Calculated properties

Compound, Space group, Method, Result
Zn3Se2S, Cc, DFT-HSE06, theoretical band gap 2.68 eV
PbSn2Te3, P-3m1, r2SCAN+rVV10, formation energy -0.35 eV per atom